compound  case  method  remark  Co-C bond length (min) [Å]  length of the longest cobalt–carbon bond [Å]  cobalt–cobalt bond length [Å]  vertical distance above the highest heavy atom of the adsorbate-free surface [Å]
bare, unpassivated (1̄11) surface of the monoclinic polymorph of ZrO₂  Co atom (bonded to 5 C and Co; one of 2 alike) of intact adsorbed dicobalt hexacarbonyl tert-butylacetylene, at a coverage of 0.75/nm²  r²SCAN+rVV10  at best metastable, as a reacted form is lower  1.72  1.93  2.47  2.7